DD-r2SCANH with spin-orbit coupling run on hexagonal BaHfSi3O9 in P-6c2 finished: calculated bandgap = 8.4 eV
r2SCAN+rVV10 run on rhombohedral tricalcium tungstate in R3 finished: compression modulus = 123 GPa
r²SCAN run on trigonal Sr2Bi2Te5 in P-3m1 finished: shear modulus μ = 16 GPa, Young modulus = 38 GPa
HSE06 run on orthorhombic SrNdAlO4 in Cmcm (remark: 4f levels left out) finished: calculated bandgap = 4.6 eV
r²SCAN run on monoclinic Co2P5O16 in P2/c finished: calculated density = 3.05 g/cm³, E_coh = 5.10 eV atom⁻¹
r²SCAN run on tetragonal Ag2InBS4 in I-4 finished: compression modulus = 74 GPa
r2SCAN+rVV10 run on tetragonal Zr2Nb2Pt(001) surface in I4/mmm finished: work function Φ = 4.3 eV
LDA run on monoclinic ZrNb5C4(001) surface in C2/m finished: surface formation energy = 3.0 J m⁻²